Simulation summary

According to r²SCAN ΔSCF, Be on Ga's site next to a vacancy of O in β-Ga2O3 (C2/m) (charge +1, on the O site with 3 Ga at 1.84 to 1.94 Å and the Ga site with 4 O at 1.84 to 1.87 Å, atom: Be with 3 O at 1.56 to 1.58 Å, part of the defect) (remark: such values missed their lab check, which had only other elements) has a Be 1s XPS chemical shift vs. Be on the Ga site (q = -1) of 0.81 eV.